Computed values

| compound | symmetry | case | method | remark | result |
|---|---|---|---|---|---|
| tetragonal Bi1 Sc2 Sn3 | I4₁/amd | Zn on the Sn site (next to 2 Bi, 6 Sc and 4 Sn), 1/12 substitution | DFT (r2SCAN) | - | lattice parameter a 4.308 Å; unit-cell edge length c 31.52 Å; average bond length at the dopant site (12 nearest neighbors) 3.215 Å; ΔV/V (per-atom volumes) -1.288 % |
| CoAg2Al2 | I4mm | (110) surface, 14.6 Å film | PET-OMat-S (machine-learned potential) | - | surface energy σ 1.1 J/m² |
| orthorhombic Bi2 La3 Sb2 Y1 | Cmmm | - | hybrid DFT (HSE06) | - | calculated energy gap 0.0 eV |
| Cs2RbOCl | Cmcm | F substituting for O, 1 in 6 | hybrid DFT (HSE06) | doubtful | total spin magnetic moment of the cell 1 Bohr magnetons |
| tetragonal ordered Ag₂Te₀.₅Se₂.₅ | I4/m | Bi on the Se site (next to 5 Ag and 1 Te), 1/15 substitution | DFT-PBEsol | - | density of states N(E) averaged over approximately E_F ± 0.4 eV 0.416 states/eV per atom |
| orthorhombic Ga1 Pt2 Sc2 | Immm | (100) surface, thickness t = 4.2 Å | DFT-PBEsol | - | surface energy σ 1.6 J/m² |
| Hf3S3Se2Te | - | neutral S vacancy in a sheet, 36-atom cell | AM05 | doubtful | total spin magnetic moment of the cell 0.000 Bohr magnetons |
| monoclinic C1 Ge2 Si1 | Pm | P on the Si site (next to 3 C), 1/6 substitution | hybrid DFT (HSE06) | - | substitutional energy 1.8 eV |
| monoclinic ordered Cd₀.₄Hg₀.₆S₀.₄Se₀.₆ | Cm | - | AK13 | - | harmonic mean of the directional hole effective masses 0.268 m₀ |
| tetragonal Co2 Pt1 | I4₁/amd | (001) surface, thickness t = 11.0 Å | DFT-PBEsol | - | surface energy σ 2.4 J/m² |
| tetragonal Fe1 O6 Pb2 Ta1 | I4/m | - | rMS-RPBEl | not the ground state; doubtful: it includes the strain energy of another functional's geometry | enthalpy of formation -1.6 eV/atom |
| Pt2In3 | P-3m1 | Sn substituting for In (11-fold site), 1 in 18 | hybrid DFT (HSE06) | - | substitutional energy 0.3 eV |
| rhombohedral ordered Si₀.₅Ge₀.₂₅Sn₀.₂₅ | R-3m | Co on the Si site (next to 3 Ge and 1 Sn), 1/16 substitution | optB88-vdW | doubtful: it includes the strain energy of another functional's geometry | substitutional energy 1.1 eV |
| monoclinic Ag1 Ni2 Sb4 | C2/m | - | PBEsol+DMFT | - | calculated energy gap 0.0 eV |
| orthorhombic Bi1 Sn2 Sr2 | Cmmm | (110) surface, thickness t = 4.4 Å | DFT-PBEsol | - | surface energy σ 0.7 J/m² |
| tetragonal Co1 Fe5 Mn2 | I4mm | (100) surface, thickness t = 9.8 Å | DFT (r2SCAN) | - | net spin moment 2.9 μB per atom |